With HSE06, we obtain for substitutional thallium in c-silicon (charge 0, spin 1/2, about C3v symmetry, nucleus: Tl with 4 Si at 2.52 to 2.64 Å, part of the defect, 2.64 Å from the atom with the most spin) (remark: probably depends on the cell's size; the isotropic part lacks core polarization) an isotropic ²⁰⁵Tl hyperfine coupling a of -1389 MHz and an axial ²⁰⁵Tl hyperfine coupling b (A∥ = a + 2b) of 410 MHz.